{"compound": "Sc3LuO6", "space_group": "P3m1", "method": "MACE-MPA-0 (machine-learned potential)", "remark": "without LO-TO splitting", "highest Γ-point phonon frequency [cm-1]": 601}
{"compound": "Y₂CuZnAs₂O₂", "space_group": "P4̄m2, no. 115", "system": "+1.6% biaxial strain in the (110) plane", "method": "DFT (r2SCAN)", "remark": "without LO-TO splitting", "highest Γ-point phonon frequency [cm-1]": 543}
{"compound": "BaMgAu₂Al₂", "space_group": "P3̄m1, no. 164", "method": "DFT-PBEsol", "remark": "without LO-TO splitting", "highest Γ-point phonon frequency [cm-1]": 296}
{"compound": "W₅Ru₃", "space_group": "Pm, no. 6", "method": "MACE-MPA-0 (machine-learned potential)", "remark": "without LO-TO splitting", "highest Γ-point phonon frequency [cm-1]": 177}
{"compound": "LaAgO", "space_group": "P4/nmm", "method": "HISS", "remark": "without LO-TO splitting", "highest Γ-point phonon frequency [cm-1]": 453}
{"compound": "YNiHgGe₂", "space_group": "I4̄m2, no. 119", "method": "WC", "remark": "without LO-TO splitting", "highest Γ-point phonon frequency [cm-1]": 295}
{"compound": "NiAs-type IrSn", "space_group": "P63/mmc", "system": "+1.5% biaxial strain in the (11-20) plane", "method": "MACE-MPA-0 (machine-learned potential)", "remark": "without LO-TO splitting", "highest Γ-point phonon frequency [cm-1]": 156}
{"compound": "LaCoPoO₆", "space_group": "P312, no. 149", "system": "+4.5% biaxial strain in the (0001) plane, other dimensions held", "method": "DFT-PBEsol", "remark": "without LO-TO splitting", "highest Γ-point phonon frequency [cm-1]": 584}
{"compound": "TaMoN", "space_group": "P4/nmm, no. 129", "method": "hybrid DFT (HSE06)", "remark": "without LO-TO splitting", "highest Γ-point phonon frequency [cm-1]": 618}
{"compound": "YPd₂Sn", "space_group": "Fm3̄m, no. 225", "system": "at 5 GPa", "method": "AM05", "remark": "without LO-TO splitting", "highest Γ-point phonon frequency [cm-1]": 188}
{"compound": "Hf3Ti2SSe9", "space_group": "P3m1", "method": "rVV10", "remark": "without LO-TO splitting", "highest Γ-point phonon frequency [cm-1]": 298}
{"compound": "Ta2Si3C5", "space_group": "P3m1", "method": "MACE-MPA-0 (machine-learned potential)", "remark": "without LO-TO splitting", "highest Γ-point phonon frequency [cm-1]": 743}
{"compound": "Zn5S2Te3", "space_group": "R3m", "method": "PET-OMat-S (machine-learned potential)", "remark": "without LO-TO splitting", "highest Γ-point phonon frequency [cm-1]": 303}
{"compound": "ScTi₃N₄", "space_group": "Cmmm, no. 65", "method": "PET-OMat-S (machine-learned potential)", "remark": "without LO-TO splitting", "highest Γ-point phonon frequency [cm-1]": 640}
{"compound": "BaCu₃O₄", "space_group": "Cmmm, no. 65", "system": "+4.5% uniaxial strain along [001], other dimensions held", "method": "CHGNet 0.3.0 (machine-learned potential)", "remark": "without LO-TO splitting", "highest Γ-point phonon frequency [cm-1]": 504}
{"compound": "Hf₄TiS₆Se₄", "space_group": "P3m1, no. 156", "system": "+1% uniaxial strain along [1-100]", "method": "rVV10", "remark": "without LO-TO splitting", "highest Γ-point phonon frequency [cm-1]": 313}